Computed values

Calculations on the second transition state in the aqueous cleavage of the Si-N bond of Si(NHSiH3)(OSiH3)(OH)-NHSiH3 (a cluster model of silicon oxynitride) by HF with H3O⁺ (3 further explicit waters, etchant at 1 mol/L, its parts already together, associative path; at this point: H transfer) with B3LYP-D4/C-PCM yield a Si-N bond distance (bond to the leaving group) of 1.798 Å and an imaginary frequency magnitude of 966 cm^-1.
With LDA, we obtain for anatase TiO2:Zr (1 Zr_Ti per 8 f.u.) ((101) film at +2% biaxial strain, space group P1, the ideal anatase cell's axes) (remark: not checked against measurements) a cell length a of 3.723 Å, a cell length b of 3.844 Å, a cell length c of 9.765 Å, a V/f.u. of 34.92 Å^3 and a maximum lattice angle deviation from 90° of 1.7 degrees.
With ωB97X-V, we obtain for the WOF4 + Zn(C2H5)2 → WO(C2H5)F3 + Zn(C2H5)F TS (ligand exchange, gas phase) (singlet path) a breaking W–F bond length of 2.03 Å, a Mayer bond index of the breaking W···F bond of 0.55, a breaking Zn–C bond length of 2.39 Å, a Mayer bond index of the breaking Zn···C bond of 0.27, a d(W–C) of the forming bond of 2.34 Å and a Mayer bond index for the forming W-C bond of 0.69.
Calculations on H3PO4-promoted Si–N bond cleavage by H2O in aqueous solution at a SiH-NH corner of the silicon nitride model cage Si4(NH)6 (H on the other corners) (3 further explicit waters, etchant at 1 mol/L, associative path) with PBE0-D3(BJ)/SMD//B3LYP-D4 (remark: this method missed its lab check; the change with temperature is unreliable; rough, as its top isn't a saddle; ωB97M-V's Si-N barriers are far below those from measured etch rates) yield a base-10 logarithm of the per-bond Eyring rate in s⁻¹ at 80 °C and an etchant concentration of 1 mol L⁻¹ of 10.2 and a base-10 logarithm of the per-bond Eyring rate in s⁻¹ at 160 °C and an etchant concentration of 1 mol L⁻¹ of 9.7.
Calculations on the gas-phase dissociation NiPr → iPr + N (parent molecule: isopropylnitrene) with B2GP-PLYP-D3(BJ)//ωB97X-D3(BJ) (remark: not checked against measurements) yield a BDE(0 K) of 3.00 eV.
With r2SCAN+rVV10, we obtain for a supported Co_4 cluster on a single layer of WSe2 (lowest form found, unreacted with the surface) (remark: this method missed its lab check; rests on an intact structure that is metastable against reacting with the surface) an island binding energy per atom with respect to well-separated adatoms (> 0 if bound) of 0.76 eV, an E_(N−1) + E_1 − E_N (adsorbed clusters and isolated adatom) of 1.25 eV, a binding energy per atom relative to free atoms (positive = bound) of 2.47 eV and a splitting energy into 2-atom + 2-atom adsorbed clusters of 1.13 eV.
With r²SCAN, we obtain for a Zn atom (bonded to 5 O; 3.82 Å from the defect) at an O vacancy holding two H (charge +2; as one H on metal and a hydroxyl; the missing O was bonded to 3 Ga; nearest metals Ga at 1.8 Å, Ga at 2.4 Å, Ga at 2.8 Å, Ga at 2.9 Å and Ga at 3.1 Å) in a-InGaZnO (In:Ga:Zn = 1:4:1) (remark: not checked against measurements; a learned potential made the glass; without the cell's charged background, about 0.2 eV higher per unit of positive charge; with the core hole its sign may differ) an initial-state chemical shift of the Zn 1s binding energy from its mean in the defect-free film of -0.44 eV and a change in the atom's initial-state Zn 1s binding energy on introducing the defect of -0.05 eV.
Calculations on an O atom (bonded to 2 In and 2 Zn; 2.60 Å from the defect) at an O vacancy (charge +2; the missing O was bonded to 1 In, 1 Ga and 2 Zn; nearest metals Zn at 2.1 Å, Zn at 2.1 Å, In at 2.4 Å, Ga at 2.6 Å and In at 3.0 Å) in amorphous In-Ga-Zn oxide (In:Ga:Zn = 2:1:3) with LAK on r2SCAN geometries (remark: such values missed their lab check; a learned potential made the glass) yield a ¹⁷O quadrupolar coupling constant C_Q of 1.41 MHz.
Calculations on the initial uptake of Mo(CO)6 with no inhibitor on clean Mo(110) vs. amorphous InGaZnO4 with 6.9 OH/nm² (precursor at 10 Pa) with transition-state theory on rev-vdW-DF2//r2SCAN+rVV10 (no better than guessing on published processes) (remark: this method missed its lab check on sticking probabilities; first steps on ideal surfaces, not a film's selectivity; one patch of a glass that a learned potential made; the slab has a lower form; this approach missed its lab check on selectivity; uptake on Mo(110) may be too high) yield a decadic logarithm of the uptake rate ratio r(Mo(110))/r(InGaZnO4) at 150 °C of 11.8, a decadic logarithm of the uptake rate ratio r(Mo(110))/r(InGaZnO4) at 250 °C of 10.4 and a decadic logarithm of the uptake rate ratio r(Mo(110))/r(InGaZnO4) at 350 °C of 9.3.
With HSE06-D3(BJ)//r2SCAN+rVV10, we obtain for the reaction O-H* + Hf(MeCp)2Me(OMe) → O-Hf(MeCp)2(OMe)* + CH4 (first ligand exchange) on hydroxylated α-cristobalite SiO2(101) with 4.9 single silanols per nm² (1.63 nm² cell) (remark: not checked against measurements) an E_ads before reaction (negative = bound) of -1.29 eV, a reaction energy from separated reactants to separated products of -2.63 eV, a reaction energy from separated reactants to separated products, best site found of -2.69 eV, an energy change from separated reactants to products still adsorbed on the surface of -2.66 eV and a desorption energy of the gas-phase product of 0.03 eV.
Calculations on the Sr-C pair (Sr_Hf–C_O) in monoclinic hafnium(IV) oxide (space group P21/c, No. 14) (charge +2, at a 3-fold site of O, C1 symmetry, local vibrational mode: the 3rd highest of 3, mostly of atoms other than the defect's C) with r²SCAN (remark: may lie within the host's longitudinal optical band) yield a fraction of the mode's kinetic energy on one O atom 1.30 Å from the defect C atom of 0.43, a fraction of the mode's kinetic energy on one O atom 1.35 Å from the defect C atom of 0.42 and a fractional contribution of the defect's carbon atom to the kinetic energy of the mode of 0.10.
With HSE06 on r2SCAN+rVV10 geometries, we obtain for a 180° ferroelectric domain wall lying in the (21-30) plane of wurtzite ZnO (an IDB* with a kink every 2½ cells, whose step moves those kinks, at +1% biaxial strain across the polar axis) (remark: not checked against measurements; small changes of the gap are unreliable) a computed band gap (of a single domain, on the supercell's k-mesh) of 2.5 eV, a computed band gap (with the walls, on the supercell's k-mesh) of 2.5 eV, a ΔE_VBM relative to a single domain of 0.02 eV and a conduction band edge relative to a single domain's of 0.02 eV.
With r²SCAN, we obtain for interstitially dissolved H at the (101) twin boundary in NiSi of MnP type (most stable site, one solute atom per 1.01 nm²) a minimum H-Ni distance from the solute of 1.64 Å, a minimum H-Si distance from the solute of 2.08 Å, a q_Bader of the H solute of -0.23 e and a site volume of the H solute from Voronoi tessellation of 9.1 Å^3.
Calculations on a Zn atom (bonded to 4 O; 3.31 Å from the defect) at an O vacancy holding one H (charge +1; as H on metal; the missing O was bonded to 1 In and 3 Zn; nearest metals Zn at 1.7 Å, Zn at 1.9 Å, In at 2.2 Å, Zn at 2.5 Å and Ga at 3.6 Å) in a-InGaZnO (In:Ga:Zn = 1:1:4) with LAK on r2SCAN geometries (remark: such values missed their lab check; a learned potential made the glass) yield a ⁶⁷Zn NQCC (C_Q) of -18.7 MHz.
Calculations on TaN (space group P-6m2) (WC-type structure, in biaxial tension in (10-10), equal strains in the plane, free along its normal) with RPBE yield an average biaxial true stress at 0.8% equibiaxial strain of 5.69 GPa, an average biaxial true stress at 2% equibiaxial strain of 13.6 GPa, an average biaxial true stress at 4% equibiaxial strain of 25.0 GPa, an average biaxial true stress at 6% equibiaxial strain of 34.1 GPa, an average biaxial true stress at 8% equibiaxial strain of 41.1 GPa and an average biaxial true stress at 10% equibiaxial strain of 46.2 GPa.
With r2SCAN+rVV10, we obtain for a Br atom (bonded to H, and to Al of the surface; donating an H bond to F) of intact adsorbed HBr on F-terminated amorphous Al2O3 (7.2 F nm⁻²) (coverage 0.90 per nm²) (remark: one small patch, and a learned potential made the glass; the surface is metastable, as it has a lower form; a bond of the surface opens) a Br-H bond distance of 1.49 Å, a d(Br–Al_surf) of 2.65 Å, a hydrogen-bond distance from the donated H to the F acceptor of 1.57 Å and a height z (z = 0 at the top heavy atom of the adsorbate-free surface) of 0.8 Å.
With RPBE on r2SCAN geometries, we obtain for Na_Ta in a-Ta2N (mean over sites) (remark: not checked against measurements; a learned potential made the glass) an E_sub with μ_Na and μ_Ta set to the bulk elements of 1.94 eV.
With RPBE//rev-vdW-DF2, we obtain for the SiCl2I* → SiCl2* + I* step on the Si-terminated IrSi(011) slab (axes b < a < c) (remark: not checked against measurements) a Δ_rE for separately adsorbed species of -0.74 eV.
With ωB97M-V//ωB97X-D3(BJ), we obtain for the gas-phase dissociative electron attachment e⁻ + Ru(PMe3) → Ru⁻ + PMe3 (remark: not checked against measurements; an atom's spin-orbit lowering may be too small) an E_th (thermochemical, 0 K) of 0.67 eV.
Calculations on B3-type AlN with cation-site occupancies of 16.7% Zn and 16.7% Ti (stress-free, one quasi-random Al32Zn8Ti8N48 cell) with GGA-PBEsol (remark: not checked against measurements) yield an energy referenced to the wurtzite polymorph of 17.9 meV per formula unit.
Calculations on a Ge dopant on a Ta site in tantalum disilicide (TaSi2) (space group P6222, No. 180) with RPBE on r2SCAN geometries (remark: not checked against measurements) yield a dissolution energy of Ge with elemental bulk Ge and Ta as reference states of 4.59 eV.
Calculations on S on P's site in In4AsP3 (space group P-43m) (an ordered alloy, in the growth that favours it most, with chemical potentials relative to the elements of -1.04 eV for S and -0.33 eV for P) with r2SCAN+rVV10 with HSE06 band edges + a hydrogenic model with r2SCAN's band mass (remark: not checked against measurements) yield an E_f(q = 0, E_F = E_VBM) of 0.46 eV.
With r2SCAN+rVV10, we obtain for anatase-type TiO2 doped with 1 Ti-site Y and 1 O-site Cl per 16 formula units (lowest arrangement found, stress-free, space group Pm, the ideal anatase cell's axes a ≤ b) (remark: not checked against measurements; the cell is polar, so this may be a frozen ferroelectric's response; includes local shifts around the defects) a P_ion (formal charges) of 3.8 μC/cm².
Calculations on outward diffusion of H at the Al/Sc-terminated Al3Sc(111) surface (1.1 H atoms/nm², from its most stable site 2.15 to 4.3 Å deep to that up to 2.15 Å deep, no tunneling) with BEEF-vdW + harmonic transition-state theory on rescaled rev-vdW-DF2 geometries and vibrations (remark: not checked against measurements) yield a lg(k/s⁻¹) at 200 °C of 12.1, a lg(k/s⁻¹) at 300 °C of 12.3 and a lg(k/s⁻¹) at 400 °C of 12.4.